Computed values

formula	space group	case	method	remark	result
Si4Ge3C	#111	neutral Ge on the Si site, under -3% of biaxial strain in the (001) plane, 32-atom cell, from the pure elements	DFT (PBEsol)	-	formation energy 0.27 eV
Ga6TeSe3S2	#8	nanosheet, 2 layers	DFT-LDA	doubtful	valence band maximum below the vacuum level 5.78 eV
IrCo2Ni	Pmmm	(110) surface, 8.4 Å film	r2SCAN meta-GGA	not the ground state	average DOS within approximately ±0.2 eV of the Fermi level 1.058 states/eV per atom; spin polarization near the Fermi level -69.89 %; maximum spin magnetic moment on a single atom 2.090 Bohr magnetons
PtTe	R-3m	neutral Te interstitial, under +1% of biaxial strain in the (0001) plane, 28-atom cell, Te-rich	PET-OMAD-S (machine-learned potential)	-	formation energy 0.94 eV
Sb2S3	C2/m	sheet, 2 layers	PBE+D3(BJ)	-	cleaving energy 0.31 J/m^2
CdZnSSe(11-20) slab	#156	6.2 Å film	PW91	doubtful: it includes the strain energy of another functional's geometry	surface energy σ 0.39 J/m^2
Ta2AgAl5	#123	Ga incorporated on the Al sublattice (next to 2 Ag, 6 Al and 4 Ta), 1 in 20	MACE-MPA-0 (machine-learned potential)	-	energy of substitution 0.18 eV
Sr3Zr2RuO9	#164	-	DFT (PBEsol)	-	average DOS within approximately ±0.4 eV of the Fermi level 0.208 states/eV per atom; spin polarization near the Fermi level -65.84 %; VRH shear modulus G 87.69 GPa; Hill-averaged Young's modulus 225.3 GPa; C11 287.8 GPa; C12 109.6 GPa
Bi4Sb2Te9	-	neutral Bi on the Sb site in a sheet, 30-atom cell	DFT-LDA	-	electron affinity 4.70 eV
Ta5NbFe7	#160	-	DFT (PBEsol)	-	formation energy -0.23 eV per atom
NbMn	Cmmm	(010) surface, 8.9 Å film	DFT (PBEsol)	-	net magnetic moment μ 0.30 μ_B/atom
MnP-type PtSi	-	Au incorporated on the Pt sublattice, 1 in 16	DFT (PBEsol)	-	average DOS within approximately ±0.4 eV of the Fermi level 0.255 states/eV per atom